Calculated properties

FeCo2Pt4Ni (P2/m, No. 10), -0.5% biaxial strain in the (100) plane by N12 → net magnetization 1.04 μ_B/atom
Nb2CoAl4 (Cm, No. 8) by PET-OMat-S (machine-learned potential) → bulk modulus K 125 GPa
Mo3IrN (Pm-3m, No. 221) by HSE12s → computed energy gap 0.00 eV
Mg2Ta2O7 (C2/m) by PBEsol (remark: doubtful) → lowest optical-branch frequency at the BZ center (negative for an imaginary mode) 25.23 1/cm
HgZn5Se4Te2 (P31m) by SevenNet-l3i5 (machine-learned potential) → E_f -0.54 eV per atom
Co2TiCu2 (R-3m, No. 166) by PBEsol → cell volume per atom 11.6 Å³/atom
Si3CS8 (C2, No. 5) by r2SCAN → speed of sound (shear waves, polycrystal) 2.585 km/s, elastic Debye temperature θ_D 295.8 K
Ti2Nb2Cr6CoNi (P2/m) by r2SCAN → cell volume per atom 13.2 Å³/atom